HSE06, as a correction to r²SCAN+rVV10 predicts that the (0 1 0) surface plane of sodium barium silicide Na₂BaSi₄ [Ima2] has an ionization potential from the HSE06 hybrid functional of 3.00 eV and an electron affinity (EA) from the HSE06 hybrid functional of 1.48 eV. HSE06, as a correction to r²SCAN+rVV10 predicts that the (1 1 0) surface plane of lanthanum aluminum oxide La₃AlO₆ [Cmc2₁] has an ionization potential from the HSE06 hybrid functional of 5.60 eV and an electron affinity (EA) from the HSE06 hybrid functional of -0.22 eV. HSE06, as a correction to r²SCAN+rVV10 gives the (1 0 0) surface plane of sodium metagallate [Pna2₁] an ionization potential from the HSE06 hybrid functional of 7.19 eV and an electron affinity χ of the lowest-energy surface calculated with HSE06 of 2.50 eV. HSE06, as a correction to r²SCAN+rVV10 predicts that the (1 1 0) surface plane of HgCu₂GeSeS₃ [Cm] (remark: about 0.3 eV more on a face of like energy; a learned potential puts a cut that couldn't be used 0.10 J/m² lower) has an ionization potential from the HSE06 hybrid functional of 5.41 eV and an electron affinity χ of the lowest-energy surface calculated with HSE06 of 4.44 eV. HSE06, as a correction to r²SCAN+rVV10 gives the (1 0 0) surface plane of ZnYAsO [P4/nmm] (against: CdTe) an ionization potential from the HSE06 hybrid functional of 4.17 eV and an electron affinity (EA) from the HSE06 hybrid functional of 2.36 eV. HSE06, as a correction to r²SCAN+U+rVV10 predicts that the (112) surface of NaGdW2O8 [I-4] has an ionization potential from the HSE06 hybrid functional of 8.75 eV and an electron affinity χ of the lowest-energy surface calculated with HSE06 of 3.34 eV. HSE06, as a correction to r²SCAN+rVV10 predicts that the (1 1 0) surface plane of M'-type gadolinium orthotantalate has an ionization potential from the HSE06 hybrid functional of 8.61 eV and an electron affinity (EA) from the HSE06 hybrid functional of 2.94 eV. HSE06, as a correction to r²SCAN gives the (010) surface of YMoN3 [C2/c] (atoms: as cut) an ionization potential from the HSE06 hybrid functional of 5.99 eV and an electron affinity (EA) from the HSE06 hybrid functional of 2.98 eV.